formula & space group & system & theory & remark & result \\
\hline
(11-20) intermetallic BaRh$_2$Zn surface & R3m & 10.9 Å thick layer & rev-vdW-DF2 & - & density of states within about 0.2 eV of the Fermi level 1.124 states/eV per atom \\
MnAg3Se4 & I-42m & (100) surface, 5.8 Å film & PBEsol & - & density of states within about 0.2 eV of the Fermi level 0.350 states/eV per atom; spin polarisation near the Fermi level 98.90 %; largest spin moment on one atom 2.337 μB \\
LaInO (lanthanum indium oxide) & P4/nmm & - & r2SCAN+D4 & doubtful & density of states within about 0.2 eV of the Fermi level 0.434 states/eV per atom \\
(11-20) intermetallic UPt surface & R-3m & 5.7 Å thick layer & r2SCAN & - & density of states within about 0.2 eV of the Fermi level 1.062 states/eV per atom; spin polarisation near the Fermi level 41.72 %; largest spin moment on one atom 2.745 μB \\
(110) intermetallic MgIrCoAl surface & F-43m & 8.4 Å thick layer & r2SCAN & - & density of states within about 0.2 eV of the Fermi level 0.409 states/eV per atom; spin polarisation near the Fermi level -27.46 %; largest spin moment on one atom 1.663 μB \\
(0001) intermetallic Sc$_2$Hf$_2$Co$_3$ surface & R-3m & 14.0 Å thick layer & HSE06 & - & density of states within about 0.2 eV of the Fermi level 0.291 states/eV per atom \\
ReMo$_2$S$_4$Se$_2$ & Cm & nanosheet, 2L & rev-vdW-DF2 & - & density of states within about 0.2 eV of the Fermi level 0.624 states/eV per atom \\
(10-10) intermetallic La$_3$Pd$_2$CuIn$_3$ surface & P-62m & 19.7 Å thick layer & PBEsol & - & density of states within about 0.2 eV of the Fermi level 0.760 states/eV per atom \\